Computed values

1. FeCo2Ni2Pt [Amm2], 1/1 superlattice: EAM (force field) θD from elastic constants 329.8 K
2. U2CuNiP4 [P-4m2], 1/1 superlattice: PET-OMat-S (machine-learned potential) θD from elastic constants 368.8 K